When Ga2BP3 in P3m1 (-1.2% uniaxial strain along [0001]) is calculated with r²SCAN, the length of lattice vector a is 3.656 Å, the c is 8.922 Å, the ρ is 3.910 g/cm^3, the mean distance to the closest neighbouring atom is 2.156 Å, the shortest center-to-vertex distance in the P coordination polyhedron is 1.948 Å and the d_max from P to its first coordination shell is 2.328 Å. We ran r²SCAN on Zn3CdSSe2Te in P1 (+0.8% uniaxial strain along [001]) and found that its length of lattice vector a is 5.820 Å, its unit cell dimension b is 5.826 Å, its c is 7.142 Å, its ρ is 5.253 g/cm^3, its mean distance to the closest neighbouring atom is 2.447 Å and its shortest center-to-vertex distance in the Zn coordination polyhedron is 2.356 Å. We ran r²SCAN on Ga2AlN3 in I-4m2 and found that its length of lattice vector a is 3.156 Å, its c is 13.35 Å, its ρ is 5.205 g/cm^3, its mean distance to the closest neighbouring atom is 1.921 Å, its shortest center-to-vertex distance in the Al coordination polyhedron is 1.894 Å and its d_max from Al to its first coordination shell is 1.894 Å. We ran r²SCAN on VMnGa in I4mm (-0.75% uniaxial strain along [001]) and found that its length of lattice vector a is 2.973 Å, its c is 8.456 Å, its ρ is 7.801 g/cm^3, its mean distance to the closest neighbouring atom is 2.459 Å, its shortest center-to-vertex distance in the Ga coordination polyhedron is 2.578 Å and its d_max from Ga to its first coordination shell is 2.973 Å. When ZnSiN2 in I-42d is calculated with r²SCAN, the length of lattice vector a is 4.441 Å, the c is 8.299 Å, the ρ is 4.931 g/cm^3, the mean distance to the closest neighbouring atom is 1.819 Å, the shortest center-to-vertex distance in the Si coordination polyhedron is 1.746 Å and the d_max from Si to its first coordination shell is 1.746 Å. When MgRhGa in P-62m is calculated with PBEsol, the length of lattice vector a is 6.553 Å, the c is 3.884 Å, the ρ is 6.793 g/cm^3 and the mean distance to the closest neighbouring atom is 2.575 Å. When ZrMoSe3Te in P3m1 is calculated with r²SCAN+rVV10, the length of lattice vector a is 3.517 Å, the c is 13.46 Å, the ρ is 6.355 g/cm^3, the mean distance to the closest neighbouring atom is 2.650 Å, the shortest center-to-vertex distance in the Te coordination polyhedron is 2.904 Å and the d_max from Te to its first coordination shell is 2.904 Å. We ran r²SCAN on Al4PAs2Sb in P-42m (+1.2% uniaxial strain along [110]) and found that its length of lattice vector a is 5.787 Å, its c is 5.716 Å, its ρ is 3.562 g/cm^3, its mean distance to the closest neighbouring atom is 2.457 Å, its shortest center-to-vertex distance in the Al coordination polyhedron is 2.417 Å and its d_max from Al to its first coordination shell is 2.606 Å.